According to PW6B95-D3(BJ)//ωB97X-D3(BJ), the product complex of the gas-phase ligand exchange TaH(CH3)2Cl2 + AlH3 → TaH2(CH3)Cl2 + AlH2(CH3) (singlet) (remark: not checked against measurements) has an enthalpy change from the free reactants at 298 K of -114.1 kJ mol⁻¹.
At the r²SCAN on HSE06 geometries level, the germanium-oxygen pair (Ge_{Y}–O_{i}) in cubic yttrium oxide in Ia-3 (charge +2, spin 1/2, on the Y site with 6 O at a mean 2.28 Å, about C1 symmetry, nucleus: Y with 6 O at 2.21 to 2.41 Å, 2.33 Å from the atom with the most spin) shows a site spin magnetisation (Voronoi-cell integration) of -0.007 electrons.
According to RPBE, Co diffusion along the (21-31) twin boundary in hcp Ru (remark: the same calculation in r2SCAN missed its lab check) has a Co_Ru–V_Ru pair migration barrier along [-12-1-3] of 1.36 eV, a migration barrier of the pair of substitutional Co and a vacancy on Ru sites (in the plane, perpendicular to [-12-1-3]) of 1.92 eV, a cobalt interstitial or interstitialcy migration barrier in the [-12-1-3] direction of 1.33 eV and a migration barrier of the Co interstitial or interstitialcy (in the plane, perpendicular to [-12-1-3]) of 1.86 eV.
At the TASK level, carbon substituting for silicon with added hydrogen close to the interface between Si3N4 and Si(001) (3.8 Å deep in Si, measured from interface 1) (remark: one site in one model; the same calculation in HSE06 missed its lab check) shows a Fermi energy relative to the Si VBM at which charge states +1 and -1 are equally stable of 1.00 eV.